First-principles data

At the r2SCAN-D4/SMD//B3LYP-D4 with no outer waters and a literature proton hydration energy level, the aqueous half-reaction [CoF4(H2O)2]⁻ + e⁻ ⇌ [CoF4]²⁻ + 2 H2O (remark: the same calculation in ωB97M-V/SMD missed its lab check; the method's mean absolute error on like measurements is 0.26 V) shows a standard reduction potential vs SHE of 0.50 V.
According to PBE0-D3(BJ)/SMD//B3LYP-D4 with 12 explicit outer waters, the aqueous half-reaction [Sn(H2O)6]⁴⁺ + 2 e⁻ ⇌ [Sn(H2O)5]²⁺ + H2O (remark: the method's mean absolute error on like measurements is 0.19 V) has a standard reduction potential vs SHE of 0.57 V.